AgMo6Se8 in R-3, #148; r2SCAN+rVV10; transport spin polarisation P_t (negative for minority spin) 0.0 %; square root of the Fermi-surface average of v_F² 1.60 10⁵ m/s; ħω_p (minimum over directions) 1.47 eV; ρλ figure of merit 39.2 10⁻¹⁶ Ω m²; resistivity–mean free path product along the most favorable axis 36.2 10⁻¹⁶ Ω m²; resistivity × electron MFP, worst axis 41.0 10⁻¹⁶ Ω m²
KBa2NbS4F2 in P-1, #2; an independent-particle absorption spectrum (r2SCAN+rVV10, shifted to HSE06's gap); Δn(589 nm) 0.106; refractive index at a wavelength of 589 nm 2.15; calculated blueshift of the optical absorption onset from the electronic band gap 0.24 eV
Na4MgW3O12 in Cc, gap: G0W0; the Bethe-Salpeter equation (on r2SCAN's bands); BSE binding energy of the lowest singlet exciton 2.458 eV; energy of the first bright exciton relative to the lowest singlet exciton 682 meV; energy of the first non-dark singlet exciton relative to the lowest singlet 309 meV; first bright exciton's total oscillator strength 0.13 per nm³; lowest bright exciton oscillator strength for optimally polarised light 0.4 per nm³; ΔE_ST 232.5 meV
Li6CaPb2O6 in R-3; r2SCAN, averaged at 300 K; average hole effective mass 5.18 m_0
SbB3O6 in C2, #5; DFT (r2SCAN); m_e* 0.99 m_0
OsGa2 in I4/mmm, #139; DFT (r2SCAN); formation enthalpy -0.17 eV atom⁻¹
KLiPdAs2 in Cmcm, #63; r2SCAN+rVV10; density ρ 4.62 g/cm3; energy relative to competing phases 21 meV per atom; cohesive energy 3.22 eV atom⁻¹
CaPoO3 in R3c, #161; hybrid DFT (HSE06); magnetization M 0.00 μ_B/atom
Cs2TeI4 in P4/mmm, #123; r2SCAN+rVV10; total (electronic + ionic) dielectric constant 7.0
Zr3Te4 in Pm, #6; r2SCAN+D4; formation enthalpy -1.03 eV atom⁻¹
ZnBeSi2O6 in C2; DFT (r2SCAN); magnetization M 0.00 μ_B/atom
SbSI in Pnma; HSE06+D3; calculated band gap 2.19 eV; vs lab value: optical gap 1.95 eV (paraelectric, 300 K, optical absorption edge)